DFT results

H_i near the interface of Al0.25Ga0.75N grown pseudomorphically on GaN(0001), 2.7 Å into the GaN from interface 1, the Ga face, (0001), of GaN against Al0.25Ga0.75N, bonded to 1 Ga + 1 N at charge +1, bonded to 3 Ga at charge -1 / TASK (remark: one site in one model; the same calculation in HSE06 missed its lab check) / transition level above valence band of GaN (+1/-1): 2.42 eV
Ga vacancy near the interface of Al2O3 on GaN(0001), depth 4.2 Å in GaN, interface 2 = N-polar (000-1) GaN meeting Al2O3, 4 N nearest neighbours / TASK (remark: one site in one model; a metastable level in HSE06; a broken-symmetry spin state; the same calculation in HSE06 missed its lab check) / transition level above valence band of GaN (+1/0): 0.05 eV
H_i at the SiO2/GaN interface for both polarities of GaN, 2.2 Å into GaN from interface 2, N face (000-1) of GaN against SiO2, bonded to 1 N at charge +1 and to 3 Ga at charge -1 / HSE06 hybrid DFT (remark: one site in one model; this method missed its lab check) / transition level above valence band of GaN (+1/-1): 3.06 eV / transition level below conduction band of GaN (+1/-1): 0.16 eV / transition level above valence band of amorphous SiO2 (+1/-1): 4.12 eV / transition level below conduction band of amorphous SiO2 (+1/-1): 3.35 eV
H_i at the Si3N4/GaN interface for both polarities of GaN, in a-Si3N4, 2.5 Å from the Si3N4/GaN(000-1) interface (N face, interface 2), bound to 1 N for q = +1 and 1 Si for q = -1 / r2SCAN meta-GGA (remark: one site in one model; one charge is only metastable; the H stays a proton, with its electrons on the stack's own atoms; the same calculation in HSE06 missed its lab check) / transition level above valence band of GaN (+1/0): 3.46 eV